Simulation summary

crystal	symmetry	theory	remark	result
Co3 Ti1 W1	Cc, #9	GAM	doubtful: it includes the strain energy of another functional's geometry	E_form 0.20 eV per atom
Se3 Sn4 Ta4 Te1	I4mm, #107	rVV10	-	lowest zone-center optical phonon frequency (negative if imaginary) 47.20 cm-1
Mg4Ta2O9	P3c1	PBEsol	-	directionally averaged hole effective mass (harmonic mean) 1.523 m0; energy per atom referenced to the P-3c1-ordered phase with 50% unlike pairs 22.03 meV atom⁻¹
Al4 Fe1 Ir2	I4/mmm, #139	MACE-MPA-0 (machine-learned potential)	-	volume per atom 14.6 Å3/atom